The band of the antisymmetric C-H stretch of CH3 bonded to Si (6 modes per cell) at the reacting site after the step N-H* + SiMe3(NMe2) → N-SiMe3* + HNMe2 on GaN(10-10), with one NH2 on each top Ga and one H on each top N (1.0 nm² cell) was studied in rev-vdW-DF2 (remark: the product may have lower forms), where its harmonic wavenumber (intensity-weighted mean) equals 3010 cm-1. The band of the symmetric Si-C stretch of CH3 bonded to Si (mixed with the symmetric Si-O stretch of O bonded to two Si; one mode per cell) at the reacting site before the step O-SiMe3* + SiCl4 → O-SiCl3* + SiMe3Cl (earlier: SiMe3(NMe2) binds at O-H and loses NMe2 as HNMe2) on (101) surface of α-cristobalite SiO2 with 4.9 Q³ silanols/nm² (simulation cell of 1.6 nm²) was studied in HSE06-D3(BJ) (remark: such values missed their lab check in r2SCAN+rVV10; less sure, as it couples to atoms that were held), where its harmonic wavenumber equals 604 cm-1. Within RPBE at r²SCAN's lattice, the (P_Te–P_Te) defect complex in zinc-blende cadmium telluride (charge +1, C2v symmetry, local vibrational mode: the 2nd highest of 5, shared by the defect's P and P) is found to have a harmonic wavenumber (64-site cell, one k-point) of 306 cm-1. The band of the bend of OH bonded to Ga (mixed with the bend of OH bonded to two Zn; the lower in wavenumber of 2 such; one mode per cell) at the reacting site before the step O-H* + O-AlCl2* → (O)2AlCl* + HCl (earlier: AlCl3 monomer binds at O-H and loses Cl as HCl) on amorphous InGaZnO4 with 6.9 OH/nm² (simulation cell of 1.2 nm²) was studied in PBEsol (remark: such values missed their lab check in r2SCAN+rVV10; one small patch, and a learned potential made the glass; other bonds also changed, which the equation doesn't show), where its harmonic wavenumber equals 813 cm-1.